melt-quenched amorphous InGaZnO4 (quench rate 3 K/ps), O atom (bonded to 1 In, 1 Ga and 1 Zn; to 1 Ga and 3 Zn without the defect; 1.67 Å from the defect) at interstitial H (charge -1; as a hydroxyl; nearest metals Ga at 2.4 Å, Zn at 2.5 Å, Ga at 2.5 Å, Zn at 2.7 Å and Zn at 2.8 Å) | r²SCAN (remark: not checked against measurements; a learned potential made the glass; it may ionize in a larger cell; metals trap two of the electrons, and in HSE06 such forms are almost never as stable as charge +1; includes a lasting rearrangement of the glass; without the cell's charged background, about 0.2 eV higher per unit of positive charge; with the core hole its sign may differ) | initial-state O 1s binding-energy shift (relative to its element's mean in the defect-free film): -0.38 eV | initial-state O 1s binding-energy shift (relative to the same atom without the defect): -0.67 eV
non-crystalline In–Ga–Zn oxide with [In]:[Ga]:[Zn] = 3:1:1, O atom (bonded to 2 In and 1 Ga; 3.00 Å from the defect) at an O vacancy (charge +2; the missing O was bonded to 3 In; nearest metals In at 2.6 Å, In at 2.6 Å, In at 2.7 Å, In at 3.1 Å and In at 3.5 Å) | r²SCAN (remark: not checked against measurements; a learned potential made the glass; without the cell's charged background, about 0.2 eV higher per unit of positive charge; with the core hole its sign may differ) | initial-state O 1s binding-energy shift (relative to its element's mean in the defect-free film): 0.41 eV | initial-state O 1s binding-energy shift (relative to the same atom without the defect): 0.12 eV
amorphous In-Ga-Zn oxide (In:Ga:Zn = 4:2:3), O atom (bonded to 2 In, 1 Ga and 1 Zn; 3.22 Å from the defect) at interstitial H (charge -1; as H on metal; nearest metals In at 1.7 Å, In at 2.4 Å, In at 3.1 Å, Zn at 3.3 Å and Zn at 3.6 Å) | r²SCAN (remark: not checked against measurements; a learned potential made the glass; usually not the lowest form at this charge; without the cell's charged background, about 0.2 eV higher per unit of positive charge; with the core hole its sign may differ) | initial-state O 1s binding-energy shift (relative to its element's mean in the defect-free film): -0.18 eV | initial-state O 1s binding-energy shift (relative to the same atom without the defect): -0.04 eV
In2O3 in the amorphous phase, O atom (bonded to 4 In; 3.98 Å from the defect) at an O vacancy (charge +2; the missing O was bonded to 4 In; nearest metals In at 2.2 Å, In at 2.4 Å, In at 2.4 Å, In at 2.7 Å and In at 4.0 Å) | r²SCAN (remark: not checked against measurements; a learned potential made the glass; without the cell's charged background, about 0.2 eV higher per unit of positive charge; with the core hole its sign may differ) | initial-state O 1s binding-energy shift (relative to its element's mean in the defect-free film): 0.07 eV | initial-state O 1s binding-energy shift (relative to the same atom without the defect): -0.26 eV